DFT results

Task: estimate the r2SCAN with HSE06 band edges result for P_{Si} in ilmenite-type MgSiO₃.
Answer: (+1/-1) CTL above the VBM 5.99 eV and (+1/-1) CTL below the CBM 2.14 eV